DFT results

H_i defect near the interface of nitrided SiO2 on the (11-20) face of 4H-SiC, distance to interface 1 = 2.3 Å, in a-SiO2, CN(N) = 1 at q = +1, CN(Si) = 1 at q = -1 by r2SCAN (remark: one site in one model; its depth differs with its charge; the same calculation in HSE06 missed its lab check) -> thermodynamic transition level ε(+1/-1) relative to the 4H-SiC valence band maximum 2.25 eV